| crystal | case | theory | remark | C_Q(⁶⁷Zn) [MHz] | EFG asymmetry parameter η |
|---|---|---|---|---|---|
| amorphous-phase InGaZnO4 | Zn atom (bonded to 4 O; 3.17 Å from the defect) at an O vacancy (charge +2; the missing O was bonded to 2 In and 2 Zn; nearest metals Zn at 2.0 Å, In at 2.2 Å, In at 2.5 Å, Zn at 2.6 Å and Ga at 3.1 Å) | r²SCAN | such values missed their lab check; a learned potential made the glass; includes a lasting rearrangement of the glass | -32.2 | 0.63 |